{"formula": "diamond (carbon)", "case": "N_C-V_C pair, charge 0, spin 1/2, about Cs symmetry, nucleus: C with 4 C at 1.53 to 1.55 Å, 2.42 Å from the atom with the most spin, mean of 2 alike, the higher in isotropic coupling's size of 2 such", "xc": "r2SCAN on HSE06 geometries", "remark": "may be spin-contaminated; in a test radical the isotropic part was over 25% off the all-electron value", "isotropic ¹³C hyperfine coupling a [MHz]": 37.5, "axial ¹³C hyperfine coupling b (A∥ = a + 2b) [MHz]": 5.13}
{"formula": "4H-carborundum", "case": "Al_Si-Si_C pair, 4H polytype, charge 0, spin 1/2, on the quasi-cubic site of C and the quasi-cubic site of Si, about C3v symmetry, nucleus: C with 3 Si at 1.85 to 1.87 Å and 1 Al at 1.93 Å, 3.14 Å from the atom with the most spin, mean of 3 alike", "xc": "HSE06 hybrid DFT", "isotropic ¹³C hyperfine coupling a [MHz]": 22.7, "axial ¹³C hyperfine coupling b (A∥ = a + 2b) [MHz]": 6.08, "net spin on the atom (in its Voronoi cell) [electrons]": 0.060, "net s spin on the atom (in its PAW sphere) [electrons]": 0.004, "net p spin on the atom (in its PAW sphere) [electrons]": 0.032}